Calculated properties

r2SCAN with semicore states predicts that an O atom (bonded to 1 In, 1 Ga and 1 Zn at 1.82 to 2.02 Å) in low-density amorphous InGaZnO₄ (5.24 g/cm³) (pristine, quenched model 5) (remark: such values missed their lab check; a learned potential made the glass) has a quadrupole coupling C_Q of ¹⁷O of 5.31 MHz.